Computed values

monoclinic In2GeHfO7 [Cm] ((001) plane strained biaxially by +3%, remaining dimensions unchanged) was studied in MACE-MPA-0 (machine-learned potential), where its E_strain equals 22.73 meV atom⁻¹ and its ⟨σ∥⟩ (tension positive) equals 7.870 GPa.
wurtzite InN [P63mc] (+0.75% uniaxial strain along [1-100]) was studied in GFN1-xTB (tight binding), where its E_strain equals 0.256 meV atom⁻¹ and its uniaxial stress (tension positive) equals 0.625 GPa.